Crystal, Case, Method, Remark, Result
threefold-coordinated Si with a dangling bond and three Si neighbours near the interface of SiO2 with Si0.75Ge0.25(001) pseudomorphically strained to Si, "0.8 Å into the Si0.75Ge0.25 from interface 2, total charge 0, reaction: Si-H + H2O → Si-OH + H2", DFT-HSE06, one path at one site in one model; not checked against measurements, energy of the initial state relative to the neutral passivated site alone and H2O in the gas 0.47 eV; energy of the transition state relative to the neutral passivated site alone and H2O in the gas 1.74 eV; energy of the final state relative to the neutral passivated site alone and H2O in the gas 0.32 eV
a Si dangling bond (backed by three Si) near the interface of Al2O3 on Si(001), "0.9 Å into the Si from interface 1, the upper (001) face of Si against Al2O3, total charge 0, reaction: Si-H + H2O → Si-OH + H2", HISS, one path at one site in one model; an end point may not be fully relaxed; not checked against measurements, energy of the initial state relative to the neutral passivated site alone and H2O in the gas 0.24 eV
N_2O≡Si dangling bond near the Si(001)/Si2N2O interface, "3.5 Å into the amorphous Si2N2O from interface 1, total charge 0, reaction: Si-H + H2O → Si-OH + H2", DFT-HSE06, one path at one site in one model; not checked against measurements, energy of the initial state relative to the neutral passivated site alone and H2O in the gas 0.29 eV; energy of the transition state relative to the neutral passivated site alone and H2O in the gas 2.00 eV; energy of the final state relative to the neutral passivated site alone and H2O in the gas 0.21 eV
As_2O≡Ga• centre near the interface of Al2O3 on cation-terminated In0.5Ga0.5As(001), "0.5 Å into the In0.5Ga0.5As from interface 2, the lower cation-terminated (001) face of In0.5Ga0.5As against Al2O3, total charge 0, reaction: Ga-H + H2O → Ga-OH + H2", DFT-r2SCAN, one path at one site in one model; an end point may not be fully relaxed; not checked against measurements, energy of the initial state relative to the neutral passivated site alone and H2O in the gas -0.54 eV
"Si• with Ge, O and Si back bonds near the interface of HfO2/SiO2 on Si0.75Ge0.25(001) coherently strained to Si", "0.6 Å into the Si0.75Ge0.25 from interface 1, the upper (001) face of Si0.75Ge0.25 against SiO2, total charge 0, reaction: Si-H + H2O → Si-OH + H2", HISS, one path at one site in one model; the molecule starts bonded to another atom; not checked against measurements, energy of the initial state relative to the neutral passivated site alone and H2O in the gas -1.59 eV
C₃≡Si• defect near the nitrided SiO2/4H-SiC interface on the (0001) and (000-1) faces, "0.7 Å into the 4H-SiC from interface 1, the Si face, (0001), of 4H-SiC against nitrided SiO2, total charge 0, reaction: Si-H + H2O → Si-OH + H2", DFT-r2SCAN, one path at one site in one model; not checked against measurements, energy of the initial state relative to the neutral passivated site alone and H2O in the gas 0.25 eV; energy of the transition state relative to the neutral passivated site alone and H2O in the gas 1.62 eV; energy of the final state relative to the neutral passivated site alone and H2O in the gas -1.02 eV
a Si dangling bond (backed by three Si) near the interface of HfO2/SiO2 on Si(001), "0.6 Å into the Si from interface 4, the lower (001) face of Si against SiO2, total charge 0, reaction: Si-F + H2O → Si-OH + HF", HISS, one path at one site in one model; not checked against measurements, energy of the initial state relative to the neutral passivated site alone and H2O in the gas 0.38 eV; energy of the transition state relative to the neutral passivated site alone and H2O in the gas 1.81 eV; energy of the final state relative to the neutral passivated site alone and H2O in the gas 0.72 eV
a Ge dangling bond (backed by two Ge and one O) near the interface of GeO2 on Ge(001), "0.9 Å into the Ge from interface 1, total charge 0, reaction: Ge-H + H2O → Ge-OH + H2", DFT-HSE06, one path at one site in one model; an end point may not be fully relaxed; the path dips below its start; not checked against measurements, energy of the initial state relative to the neutral passivated site alone and H2O in the gas 0.49 eV
"Si dangling bond with mixed back-bonding (two O, one Si) near SiO2-covered Si(110)", "1.4 Å into the amorphous SiO2 from interface 1, total charge 0, reaction: Si-H + H2O → Si-OH + H2", DFT-HSE06, one path at one site in one model; not checked against measurements, energy of the initial state relative to the neutral passivated site alone and H2O in the gas -0.23 eV; energy of the transition state relative to the neutral passivated site alone and H2O in the gas 1.51 eV